First-principles data

Ti₆Ta₃Au₄C₆H (R3m)
functional: DFT (r2SCAN)
calculated band gap: 0.00 eV

B₄Ba₂O₁₁Sc₂ (P1̄)
functional: DFT (r2SCAN)
shear modulus: 47 GPa
Young's modulus: 122 GPa

Hf₅Te₂ (I4/mmm)
functional: r2SCAN+D4
density: 11.12 g/cm³
energy above competing phases: 28 meV/atom
states at Fermi level: 0.44 per eV per atom

LiS₈Ti₄ (100) surface (F4̄3m)
functional: DFT (PBEsol)
surface energy: 0.34 J/m2